{"formula": "monoclinic Ca2 Cl8 In1 Na1", "sg": "P2/m", "xc": "r2SCAN+rVV10", "energy separation ΔE to the next valence band [eV]": 0.04}
{"formula": "monoclinic C₃H₆N₄O", "sg": "P2₁/c", "xc": "r2SCAN+rVV10", "energy separation ΔE to the next valence band [eV]": 0.00}
{"formula": "tetragonal F8 Hf1 Li2 Sr1", "sg": "I4̄", "xc": "r²SCAN", "energy separation ΔE to the next valence band [eV]": 0.00}
{"formula": "Na2LiAg3Cl6", "sg": "C2/m", "xc": "r²SCAN", "energy separation ΔE to the next valence band [eV]": 0.00}